{"compound": "Cd2MgWO6", "space_group": "I4/m", "method": "DFT-r2SCAN", "hole mass (harmonic mean over directions) [m_e]": 2.615}
{"compound": "ScAlIn2O6", "space_group": "R3", "system": "-4.5% uniaxial strain along [0001], other dimensions held", "method": "DFT-PBE", "remark": "doubtful", "hole mass (harmonic mean over directions) [m_e]": 3.311}
{"compound": "HfSi5N8", "space_group": "I-4", "method": "GLLB-SC", "hole mass (harmonic mean over directions) [m_e]": 1.734}
{"compound": "GeSi4C5", "space_group": "I-4", "system": "ε_[110] = -1%, uniaxial", "method": "DFT-PBE", "hole mass (harmonic mean over directions) [m_e]": 0.495}
{"compound": "In4TeSe2S", "space_group": "P3m1", "method": "PBE+D3(BJ)", "remark": "doubtful: the gap is so narrow that the bands may be inverted", "hole mass (harmonic mean over directions) [m_e]": 0.192}
{"compound": "GeSiO4", "space_group": "I-4", "system": "ε_[100] = -3%, uniaxial", "method": "DFT-PBE", "remark": "doubtful", "hole mass (harmonic mean over directions) [m_e]": 6.748}
{"compound": "ZnSiO3", "space_group": "C2/m", "method": "DFT-PBEsol", "remark": "doubtful", "hole mass (harmonic mean over directions) [m_e]": 0.991}
{"compound": "CdBe3Se2Te2", "space_group": "Pm", "method": "DFT-PBEsol", "hole mass (harmonic mean over directions) [m_e]": 0.291}
{"compound": "Nb2O5", "space_group": "P21/m", "system": "-2.4% uniaxial strain along [100]", "method": "PBE+D3(BJ)", "hole mass (harmonic mean over directions) [m_e]": 3.073, "energy relative to the unstrained cell [meV/atom]": 3.816, "uniaxial stress, positive in tension [GPa]": -3.758}
{"compound": "Li2HfWO6", "space_group": "R3", "method": "DFT-PBE", "hole mass (harmonic mean over directions) [m_e]": 2.352}
{"compound": "Pb4SSeTe2", "space_group": "Pmm2", "method": "DFT-PBE", "hole mass (harmonic mean over directions) [m_e]": 0.127}
{"compound": "SrLaGaO4", "space_group": "I4mm", "system": "ε_[110] = +1%, uniaxial", "method": "DFT (LDA)", "hole mass (harmonic mean over directions) [m_e]": 2.186}
{"compound": "cubic CaZrO3", "space_group": "Pm-3m", "system": "with the lattice vectors of SrZrO3", "method": "DFT-PBE", "remark": "doubtful", "hole mass (harmonic mean over directions) [m_e]": 1.335}
{"compound": "BaAl2ZrO6", "space_group": "P21/m", "method": "DFT-PBEsol", "hole mass (harmonic mean over directions) [m_e]": 1.441}
{"compound": "BaSrZrTiO6", "space_group": "Pmm2", "method": "TPSS", "remark": "doubtful", "hole mass (harmonic mean over directions) [m_e]": 1.270}
{"compound": "SrCaTi2O6", "space_group": "P4/mmm", "method": "revPBE", "remark": "doubtful", "hole mass (harmonic mean over directions) [m_e]": 1.173}
{"compound": "Ge2InSbTe5", "space_group": "Cm", "system": "+4.5% biaxial strain in the (100) plane", "method": "PW91", "remark": "doubtful: the gap is so narrow that the bands may be inverted", "hole mass (harmonic mean over directions) [m_e]": 0.414}
{"compound": "PbSiCl6", "space_group": "C2", "system": "ε_[100] = +2.4%, uniaxial", "method": "PBE+D3(BJ)", "hole mass (harmonic mean over directions) [m_e]": 2.268, "energy relative to the unstrained cell [meV/atom]": 0.590, "uniaxial stress, positive in tension [GPa]": 0.342}
{"compound": "TiPBr", "space_group": "P3m1", "method": "DFT-PBE", "hole mass (harmonic mean over directions) [m_e]": 1.214}
{"compound": "Mg3Cd5S7Se", "space_group": "P3m1", "method": "DFT-PBEsol", "hole mass (harmonic mean over directions) [m_e]": 0.436}
{"compound": "AgAuO", "space_group": "Cmme", "system": "+2.4% uniaxial strain along [100]", "method": "r²SCAN+D4", "hole mass (harmonic mean over directions) [m_e]": 0.352, "energy relative to the unstrained cell [meV/atom]": 0.851, "uniaxial stress, positive in tension [GPa]": 0.651}
{"compound": "GeSi7", "space_group": "Pmm2", "system": "shear strain of +4.5% between the [100] and [010] directions", "method": "DFT-r2SCAN", "hole mass (harmonic mean over directions) [m_e]": 0.195, "energy relative to the unstrained cell [meV/atom]": 6.731, "shear stress [GPa]": 2.345}
{"compound": "Ag5Cl3I2", "space_group": "Immm", "system": "+3% biaxial (001) strain at constant perpendicular cell length", "method": "GFN1-xTB (tight binding)", "remark": "doubtful", "hole mass (harmonic mean over directions) [m_e]": 0.682}
{"compound": "GeO2", "space_group": "C2221", "method": "DFT-r2SCAN", "remark": "doubtful", "hole mass (harmonic mean over directions) [m_e]": 4.308}
{"compound": "Mo4S3Se4Te", "space_group": "Cm", "system": "ε_[010] = -1.6%, uniaxial", "method": "r²SCAN+D3(BJ)", "hole mass (harmonic mean over directions) [m_e]": 1.068, "energy relative to the unstrained cell [meV/atom]": 3.168, "uniaxial stress, positive in tension [GPa]": -3.093}
{"compound": "NaBiSn2O6", "space_group": "P4mm", "system": "under 3 GPa pressure", "method": "DFT-r2SCAN", "hole mass (harmonic mean over directions) [m_e]": 1.839}
{"compound": "tetragonal CaTiO3", "space_group": "I4/mcm", "system": "ε_[110] = -3%, uniaxial", "method": "DFT-PBE", "hole mass (harmonic mean over directions) [m_e]": 0.667, "energy relative to the unstrained cell [meV/atom]": 9.564, "uniaxial stress, positive in tension [GPa]": -8.885}
{"compound": "Hf2SnS5Se", "system": "2D sheet", "method": "WC", "hole mass (harmonic mean over directions) [m_e]": 0.266}
{"compound": "Mg5ZnO6", "space_group": "P31m", "system": "+3% biaxial strain in the (10-10) plane, other dimensions held", "method": "DFT-PBEsol", "remark": "doubtful", "hole mass (harmonic mean over directions) [m_e]": 1.160}
{"compound": "HfTi3O8", "space_group": "Cmmm", "system": "biaxial ε∥ = +4.5%, (010) plane", "method": "GFN1-xTB (tight binding)", "hole mass (harmonic mean over directions) [m_e]": 0.843, "energy relative to the unstrained cell [meV/atom]": 38.13, "mean in-plane stress, positive in tension [GPa]": 12.47}
{"compound": "Ga3P2N", "system": "2D sheet", "method": "DFT-PBE", "hole mass (harmonic mean over directions) [m_e]": 0.712}
{"compound": "Ga6P4AsSb", "space_group": "Cm", "method": "DFT-r2SCAN", "hole mass (harmonic mean over directions) [m_e]": 0.167}